DFT results

DFT-PBEsol gives a neutral O interstitial in EuFe4Al8 [I4/mmm] (26-atom cell) a maximum host-atom displacement Δr$_{max}$ of 0.340 Å.

DD-RSH-CAM gives Ga$_{3}$Se$_{2}$S [P3m1] a calculated largest spacing between adjacent energy levels near the Fermi level of 2.296 eV and a calculated gap between the highest occupied and lowest unoccupied levels of 2.296 eV.

r2SCAN+rVV10 predicts that the Bi$_{\mathrm{S}}$ defect (site 2 of 2) in In$_{2}$Ga$_{2}$SSe$_{3}$ [P1] (1/4 substitution) has a calculated largest spacing between adjacent energy levels near the Fermi level of 0.603 eV and a calculated gap between the highest occupied and lowest unoccupied levels of 0.000 eV.

DFT (LDA) gives Na substituting for Ca in CaPdO3 [P6322] (1 in 6) (remark: doubtful) a net spin magnetisation per cell of 0.001 μ_B and a largest on-site spin moment of 0.000 μ_B.

PBEsol+DMFT gives the Cr$_{\mathrm{Bi}}$ defect (site 1 of 2) in beta-BiTaO$_{4}$ (1/4 substitution) a maximum PM-phase persistent d-shell moment of 2.960 μ_B and a largest instantaneous d-shell magnetic moment of 3.086 μ_B.

v2-sregTM gives the Mo$_{\mathrm{Zr}}$ (q = 0) defect in Zr$_{2}$MoAu [P4/mmm] (32-atom supercell) a density of states N(E) averaged over approximately E$_{F}$ ± 0.4 eV of 0.804 states/eV per atom.

DFT (r2SCAN) predicts that the (101) surface of Fe3Co4 [I4/mmm] (8.3 Å film) has a workfunction of 4.05 eV.

DFT (r2SCAN) gives the Ca$_{2}$Bi$_{3}$ (0 1 0) surface [C2/m] (t$_{film}$ = 9.0 Å) a surface formation energy of 0.74 J/m².

DFT-PBEsol predicts that CaYSe$_{2}$ [P4/mmm] has an elastic stiffness c33 of 173.3 GPa, an elastic stiffness c44 of 29.11 GPa and a Poisson's ratio ν$_{H}$ in the Hill approximation of 0.244.

DFT (r2SCAN) gives In$_{2}$Ga$_{2}$STe$_{5}$ [Cm] a volume of 33.0 Å³ per atom.

HISS gives the Y$_{\mathrm{Sc}}$ (q = 0) defect in Mg$_{14}$YSc [P4/mmm] (64-atom supercell) a density of states N(E) averaged over approximately E$_{F}$ ± 0.4 eV of 0.401 states/eV per atom.

vdW-DF2 gives the HfNi$_{2}$Si$_{2}$ (1 0 0) surface [P4/nmm] (t$_{film}$ = 5.5 Å) a workfunction of 4.85 eV.